First-principles data

PBEsol on rescaled r2SCAN geometries predicts that (0001) cleavage through a layer of substitutional Te on Ru sites in ruthenium (space group P63/mmc, no. 194) (3.95 Te atoms/nm² (1 per 4 primitive surface cells), charge-neutral supercell, cleaved between atomic layers 2.13 Å apart) (remark: the same calculation in r2SCAN missed its lab check) has a change in the relaxed work of separation per Te atom (its segregation energy from the crystal to the new surface, negative if it embrittles) of -2.78 eV and a relative change in the relaxed work of separation (from the pure crystal's) of -29.0 %.